DFT results

[r²SCAN+rVV10] coincidence interface of Al(111) with Al-terminated α-Al2O3(0001), matched at 3:1 surface cells, rotated by 30°, Al2O3 strained by 2.8% and 2.8% (remark: not checked against measurements; an idealized interface): work of cleaving inside the Al, leaving its interfacial layer attached = 2.01 J m-2